Computed values

crystal  symmetry  case  theory  remark  result
monoclinic C6 Ge1 Si6 Sn1  Cm, monoclinic  neutral missing silicon atom (v_{Si}) (site 2 of 6), 28-site supercell  r2SCAN+SOC  -  average DOS within approximately ±0.4 eV of the Fermi level 0.030 states/eV per atom
orthorhombic Ge1 Mg2 N4 Si1  Pmn2₁, orthorhombic  (010) surface, 11.4 Å slab  r2SCAN  -  VBM depth below vacuum 4.53 eV
trigonal Hf1 Se2 Te2 Zr1  P3m1, trigonal  neutral missing zirconium atom (v_{Zr}) (site 1 of 2), 48-site supercell  rVV10  doubtful: the cell, or its vacuum, may be too small for this result  average DOS within approximately ±0.4 eV of the Fermi level 0.277 states/eV per atom
monoclinic Ag2 O4 Si1 Zn1  Pc, monoclinic  cadmium dopant on a zinc site (Cd_{Zn}), on 1 of 4 sublattice sites  MS0  doubtful: it includes the strain energy of another functional's geometry  ΔE_sub 0.99 eV